Within LDA, Y2AsN (P4/mmm) (remark: doubtful: the cell and its end members may not have kept one structure) is found to have a mixing enthalpy with respect to Fm-3m YN and Fm-3m YAs of 461.4 meV atom⁻¹.